Task: estimate the r2SCAN+U result for magnesium vanadium fluoride (Mg2VF6) (space group P42/mnm, #136) (at a temperature of 300 K).
Answer: κ_lat 14 W m-1 K-1, κL (isotopically pure) 15 W m-1 K-1, κph with boundary scattering for 100 nm grains 10 W m-1 K-1, lattice thermal diffusivity (D_lat) 4.8 mm²/s, volumetric heat capacity at constant volume 2.97 MJ/(m³ K) and anharmonic phonon linewidth as a percentage of phonon frequency (weighted by heat capacity) 1.2

Task: estimate the r2SCAN+rVV10 result for Cs2PbO2 (space group P-1).
Answer: average on-site IFC (Cs) 40 N/m, average on-site IFC (Pb) 204 N/m and average on-site IFC (O) 100 N/m

Task: estimate the r2SCAN + SOC result for electrons in indium aluminum oxide (In3AlO6) (space group R-3, #148).
Answer: thermopower at 300 K for a doping level of 1e+18 cm⁻³ -315 μV/K, thermopower at 300 K for a doping level of 1e+19 cm⁻³ -137 μV/K and thermopower at 300 K for a doping level of 1e+20 cm⁻³ -36 μV/K

Task: estimate the r²SCAN result for CaTiSiO5 (space group C2/c) (at 300 K).
Answer: lattice thermal conductivity κL of an individual 100 nm crystallite along the a axis 3.0 W m-1 K-1, lattice thermal conductivity κL of an individual 100 nm crystallite along the b axis 2.9 W m-1 K-1 and κL along c in a single 100 nm grain 3.4 W m-1 K-1